According to HSE06+D3, O on the S site (site 1 of 3) in S3 Se1 Si2 (Cm, monoclinic) (x_O = 6.67%) has a calculated widest gap near the Fermi level of 3.858 eV and a calculated gap between filled and empty levels of 3.858 eV. At the HSE06+D3(BJ) level, P on the S site (site 1 of 2) in Hf3 S2 Se6 Zr1 (P3m1, trigonal) (1 in every 8 substituted) (remark: doubtful) shows a calculated widest gap near the Fermi level of 0.847 eV. According to HSE06, In substituting for Pb (site 2 of 2) in LiTlPb2O6 (R3) (1 in 8) has a calculated widest gap near the Fermi level of 0.634 eV, a calculated gap between filled and empty levels of 0.363 eV, a net spin moment of the cell of 1 μB and a largest spin moment on one atom of 0.206 μB. Experiment gives Y2O3 (Ia-3) a band gap of 5.6 eV (approximate value). According to HSE06, A-type yttrium(III) oxide has a calculated widest gap near the Fermi level of 5.765 eV and a calculated gap between filled and empty levels of 5.765 eV. At the rMS-RPBEl level, Ta on the Ge site in spinel nickel orthogermanate (1 in every 4 substituted) shows a calculated widest gap near the Fermi level of 1.642 eV and a calculated gap between filled and empty levels of 0.000 eV. At the PBEsol+D3 level, CaAl2O4 (P21/m) shows a calculated widest gap near the Fermi level of 5.081 eV and a calculated gap between filled and empty levels of 5.081 eV. According to mBEEF, In4GaAl2As7 (P1) has a calculated widest gap near the Fermi level of 0.784 eV and a calculated gap between filled and empty levels of 0.784 eV. At the PBEsol level, Pd substituting for Li in NaLi2LaP2 (P-3m1) (1 in 18) shows a calculated widest gap near the Fermi level of 0.606 eV and a calculated gap between filled and empty levels of 0.000 eV.